| formula | space group | system | theory | result |
|---|---|---|---|---|
| AgNiCoF6 | C2/c | - | r2SCAN+U | G-modulus 17.3 GPa; tensile modulus 47.1 GPa; Poisson's ratio 0.36; theoretical density 4.73 g cm⁻³; bulk modulus B 46.8 GPa; A^U 1.5 |
| orthorhombic Zn2Sr3Ge3 | Cmcm | - | r2SCAN | atomic volume 24.3 Å3/atom |
| monoclinic TiYS3 | P21/c | - | r2SCAN | atomic volume 18.9 Å3/atom |
| monoclinic IrSnS | P21/c | tin-119 Mössbauer spectra | r2SCAN | Sn isomer shift relative to CaSnO3 or SnO2 1.99 mm/s; quadrupole splitting ΔE_Q of Sn 2.73 mm/s; V_zz at the Sn nucleus -32.7 ×10²¹ V/m²; EFG asymmetry parameter η at the Sn site 0.20 |
| orthorhombic CeBaK2S4 | Imma | - | r2SCAN+rVV10 | electron effective mass along the a axis 7.8 m_e |
| trigonal Ca(SCN)2·4H2O | P3221 | - | r2SCAN+rVV10 shifted to the HSE06 gap | threshold energy for direct absorption of 1 per micrometer 5.71 eV; calculated blueshift of the absorption onset from the bandgap 0.05 eV; threshold energy for direct absorption of 10 per micrometer 6.03 eV; direct optical absorption coefficient α at λ = 589 nm 0.00 per μm; ideal solar conversion efficiency of a 0.5 micron thick PV cell without phonon-assisted absorption 0.0 % |
| cubic PdSrP | P213 | - | r2SCAN | ε′(633 nm) 8.6; imaginary relative permittivity (2nk) at 633 nm 13 |
| hexagonal In3Pt2PdZr3 | P-62m | - | r2SCAN | DOS at the Fermi level 0.28 per eV per atom |
| monoclinic Ga2Cu4Y3 | C2/m | - | r2SCAN | interband contribution to ε_2 at 3 eV 7.0; interband contribution to ε_2 at 5 eV 8.6 |
| trigonal InZnNi4Hf2 | P-3m1 | - | r2SCAN | hafnium 5d occupation number per atom 3.1; occupied Hf 5d band center relative to the Fermi level -2.52 eV; nickel 3d occupation number per atom 8.9; occupied Ni 3d band center relative to the Fermi level -2.00 eV; zinc 3d occupation number per atom 9.9; occupied Zn 3d band center relative to the Fermi level -7.19 eV |
| orthorhombic C16H12N2O8Zn | Fdd2 | - | r2SCAN+rVV10 | bulk-to-shear modulus ratio 3.18; longitudinal sound velocity 4.31 km/s; transverse elastic wave velocity v_t 2.03 km/s; v_m 2.29 km/s; Debye temp. 319 K; theoretical minimum κ_L 1.0 W m-1 K-1 |
| rhombohedral barium nitride hydride | R-3m | - | r2SCAN | bulk-to-shear modulus ratio 1.71; longitudinal sound velocity 3.54 km/s; transverse elastic wave velocity v_t 2.03 km/s; v_m 2.26 km/s; Debye temp. 233 K; theoretical minimum κ_L 0.51 W m-1 K-1 |